Calculated properties

## C21H14F2O2 (P-1)
r2SCAN+rVV10 results
electron effective mass at 16° from [101]: 2.8 m0
electron m* at 17° relative to the a axis: 13 m0
me* at 9° from the (010) plane normal: 43 m0

## tetragonal MnTl2SnPo4 (I-42m, No. 121)
r2SCAN+rVV10 results
E_form: -0.24 eV/atom

## rhombohedral K8H3Br4Cl (R-3m, No. 166)
r2SCAN+rVV10 results
Cl 3p orbital occupancy per atom: 5.8
occupied Cl 3p band centre relative to the VBM: -2.62 eV

## rhombohedral Sc4Ru2PdIn (R-3m, No. 166)
DFT-r2SCAN results
electronic DOS at the Fermi energy: 0.36 per eV per atom